Calculated properties

Formula & Theory & C–O distance in the transition state, breaking bond [angstrom] & Imaginary frequency of the transition state (magnitude, rigid slab) [cm-1] & Q$_{ads}$^TS (Bader, net) [e] & ZPE correction to the forward barrier [eV] \\
\hline
elementary step CCHCHCCHO* + * → CHCCHCHC* + O* on Rh(211) & rev-vdW-DF2 & 1.95 & 440 & -1.15 & -0.06 \\
elementary step CCHCH(C)O* + * → CCHCHC* + O* on Ir(211) & rev-vdW-DF2 & 1.99 & 367 & -1.24 & -0.06 \\
the reaction HCO* → CH* + O* on Al/Rh-terminated RhAl(110) & rev-vdW-DF2 & 1.81 & 456 & -1.42 & -0.07 \\
HCO* → CH* + O* step on the Si-terminated RhSi(011) slab (MnP prototype, axes b < a < c) & rev-vdW-DF2 & 2.31 & 215 & -1.96 & -0.07 \\